First-principles data

amorphous phase of InGaZnO4 (270 K/ps quench), Zn atom (neighbours O at 1.92, 1.97, 1.99 and 2.03 Å; nearest metal Zn at 2.96 Å), quenched sample no. 3, free of defects / HSE06 ΔSCF on r2SCAN geometries (remark: not checked against measurements; a learned potential made the glass) / Zn 2p binding energy relative to the average for zinc in the defect-free film: -0.02 eV